Simulation summary

compound, space group, theory, bulk modulus K [GPa]
CuC3H2O4·H2O, Pmn21, r2SCAN+U+rVV10, 19
monoclinic Pt7Ti3, "C2/m, monoclinic", r2SCAN meta-GGA, 245
monoclinic CaLaMgO6Ta, "Pc, monoclinic", r2SCAN+rVV10, 158
Sc2Zn2In, P4/mbm, r2SCAN meta-GGA, 79
rhombohedral NaO3Ta, "R3c, rhombohedral", r2SCAN meta-GGA, 141
La3SnC, Pm-3m, r2SCAN+rVV10, 67
In4As3N, P-43m, r2SCAN meta-GGA, 69
rhombohedral Al8BC5, "R-3m, rhombohedral", r2SCAN meta-GGA, 160